harmonic transition-state theory on RPBE//rev-vdW-DF2 gives *CH$_3$CH$_2$OH + *Br → *CH$_3$CH$_2$O + *HBr on W(110) a log10(k$_f$/s⁻¹) at 200 °C, per site at unit coverages of -0.8, a log10(k$_f$/s⁻¹) at 300 °C, per site at unit coverages of 1.7, a log10(k$_f$/s⁻¹) at 400 °C, per site at unit coverages of 3.4 and a log10 of the reverse rate coefficient in s⁻¹ per surface site at 300 °C, for unit coverages of the reacting species of 9.9.